Simulation summary

## SrCaAg2As2 (P-3m1)
HSE06 results
theoretical minimum direct band gap: 0.34 eV
theoretical Eg^SOC: 0.28 eV
theoretical minimum vertical band gap in the presence of SOC: 0.28 eV